Simulation summary

LAK on r²SCAN geometries predicts that an O atom (bonded to 1 In and 3 Zn; 3.65 Å from the defect) at interstitial H (charge -1; as a hydroxyl; nearest metals Zn at 2.1 Å, Zn at 2.3 Å, Zn at 2.4 Å, In at 2.5 Å and In at 2.7 Å) in amorphous oxide with a metal composition of In:Ga:Zn = 2:1:3 (remark: such values missed their lab check; a learned potential made the glass; the structure isn't a minimum in HSE06; metals trap two of the electrons, and in HSE06 such forms are almost never as stable as charge +1; includes a lasting rearrangement of the glass) has a quadrupole coupling C_Q of ¹⁷O of -1.94 MHz.

HSE06 on r²SCAN geometries gives an O atom (of a hydroxyl; neighbours Zn at 1.99 Å (which has 4 O), Zn at 2.03 Å (4 O), Zn at 2.10 Å (4 O); H at 1.007 Å; 1.01 Å from the defect) at interstitial H (charge -1; as a hydroxyl; nearest metals Zn at 2.4 Å, Zn at 2.4 Å, Zn at 2.5 Å, Zn at 2.6 Å and Ga at 2.7 Å) in amorphous Ga-Zn oxide (Ga:Zn = 1:1) (remark: such values missed their lab check; a learned potential made the glass; metals trap two of the electrons; includes a lasting rearrangement of the glass) a quadrupole coupling C_Q of ¹⁷O of -3.27 MHz and a field-gradient asymmetry η of 0.24.

LAK on r²SCAN geometries gives an O atom (bonded to 3 Ga; 2.58 Å from the defect) at an O vacancy holding one H (charge +1; as H on metal; the missing O was bonded to 1 In and 3 Ga; nearest metals Ga at 1.9 Å, Ga at 2.1 Å, Ga at 2.5 Å, In at 2.5 Å and Ga at 3.2 Å) in amorphous oxide with a metal composition of In:Ga:Zn = 1:4:1 (remark: such values missed their lab check; a learned potential made the glass) a quadrupole coupling C_Q of ¹⁷O of 4.99 MHz.

HSE06 on r²SCAN geometries gives an O atom (bonded to 3 In; 2.62 Å from the defect) at an O vacancy (charge 0; the missing O was bonded to 2 In and 2 Ga; nearest metals Ga at 1.7 Å, In at 2.3 Å, Ga at 2.4 Å, In at 2.5 Å and Ga at 3.5 Å) in amorphous indium-gallium oxide (3:1 In:Ga) (remark: such values missed their lab check; a learned potential made the glass; the structure isn't a minimum in HSE06; it may ionize in a larger cell) a quadrupole coupling C_Q of ¹⁷O of 4.80 MHz.